First-principles data

Formula	System	Method	Remark	Transition level above valence band of InAs (+2/+1) [eV]	Transition level above valence band of InAs (-1/-2) [eV]
indium on the arsenic site near the HfO₂/indium-terminated InAs(001) interface	5.0 Å into the InAs from interface 2, the lower cation-terminated (001) face of InAs against HfO2, at a site bonded to 4 In	TASK	one site in one model; one charge is only metastable; the same calculation in HSE06 missed its lab check	-0.23	0.75